## clean Ru(0001), band of the up-and-down vibration of H bonded to three Ru (mixed with the rock of CH3 bonded to O; one mode per cell) at the reacting site before the step OMe* + H* → MeOH (earlier: MeOH dissociates at a bond to H), cell area 1.0 nm²
r²SCAN+rVV10 results
remark: not checked against measurements
infrared intensity I⊥ (per cell, field perpendicular to the surface plane): 0.3 km/mol

## α-cristobalite SiO2(101) with 4.9 single silanols per nm², band of the Si-O stretch of O bonded to B and Si (mixed with the B-Cl stretch of Cl bonded to B; one mode per cell) at the reacting site after the step O-SiMe3* + BCl3 → O-BCl2* + SiMe3Cl (earlier: SiMe3(NMe2) binds at O-H and loses NMe2 as HNMe2), 1.6 nm² cell
r²SCAN+rVV10 results
remark: not checked against measurements; the product may have lower forms
infrared intensity I⊥ (per cell, field perpendicular to the surface plane): 0.6 km/mol

## Si(110) with adsorbed H covering the rest of the surface, band of the bend of SiH bonded to three Si (4 modes per cell) at the reacting site after the step PH3(g) → PH2* + H* (at two bonded surface atoms (bare Ge and bare Ge)), cell area 1.3 nm²
r²SCAN+rVV10 results
remark: not checked against measurements; the product may have lower forms
infrared intensity I⊥ (per cell, field perpendicular to the surface plane): 0.9 km/mol

## hydroxyl-terminated α-Al₂O₃(0001) (15.3 μ-OH/nm²), band of the skeletal bend at CH bonded to two C (mixed with the C-C stretch of CH bonded to two C; skeletal bend at C bonded to two C and Si; the 2nd highest in wavenumber of 4 such; one mode per cell) at the reacting site after the step O-H* + SiPh(OMe)3 → O-SiPh(OMe)2* + MeOH, cell area 1.4 nm²
rev-vdW-DF2 results
remark: not checked against measurements; the product may have lower forms
infrared intensity I⊥ (per cell, field perpendicular to the surface plane): 1.5 km/mol

## β-Si₃N₄(0001) functionalized with NH₂ at 6.0/nm² and NH at 6.0/nm², band of the antisymmetric N-H stretch of weakly hydrogen-bonded NH2 bonded to Si (3 modes per cell) at the reacting site before the step N-H* + Si(nPr)(OMe)3 → N-Si(nPr)(OMe)2* + MeOH, cell area 1.5 nm²
PBEsol results
remark: not checked against measurements
infrared intensity I⊥ (per cell, field perpendicular to the surface plane): 23 km/mol

## hydroxylated (1̄11) face of monoclinic-phase ZrO₂ with bridge-bonded OH at an areal density of 4.5 nm⁻², band of the Hf-O stretch of O bonded to Hf and three Zr (mixed with the Zr-O stretch of O bonded to Hf and three Zr; Zr-O stretch of O bonded to Hf and Zr; one mode per cell) at the reacting site before the step O-H* + O-HfCl3* → (O)2HfCl2* + HCl (earlier: HfCl4 binds at O-H and loses Cl as HCl), cell area 1.3 nm²
rev-vdW-DF2 results
remark: not checked against measurements; less sure, as it couples to atoms that were held
infrared intensity I⊥ (per cell, field perpendicular to the surface plane): 56 km/mol

## Ir(111) with fcc-site O at one-quarter-monolayer coverage in a (2×2) arrangement, band of the bend of CH bonded to two C and Ir (the 6th highest in wavenumber of 6 such; 3 modes per cell) at the reacting site after the step RuCp2 → Ru(C5H5)* + C5H5*, cell area 1.0 nm²
r²SCAN+rVV10 results
remark: not checked against measurements; the product may have lower forms
infrared intensity I⊥ (per cell, field perpendicular to the surface plane): 7.9 km/mol

## amorphous InGaZnO₄ with 6.9 OH/nm², band of the rock of CH3 bonded to C (mixed with the C-C stretch of CH3 bonded to C; the 3rd highest in wavenumber of 4 such; 2 modes per cell) at the reacting site before the step O-AlMe(OiPr)* + H2O → O-Al(OH)(OiPr)* + CH4 (earlier: AlMe2(OiPr) monomer binds at O-H and loses Me as CH4), cell area 1.2 nm²
PBEsol results
remark: not checked against measurements; one small patch, and a learned potential made the glass; rough, from few k-points
integrated IR absorption intensity per cell, summed over both in-plane polarisations: 2.3 km/mol

## clean Mo(110), band of the in-plane vibration of H bonded to three Mo (mixed with the up-and-down vibration of H bonded to three Mo; 2 modes per cell) at the reacting site before the step SiH3* → SiH2* + H* (earlier: SiH4 dissociates at its bond to H), cell area 1.1 nm²
r²SCAN+rVV10 results
remark: not checked against measurements
infrared intensity I⊥ (per cell, field perpendicular to the surface plane): 0.1 km/mol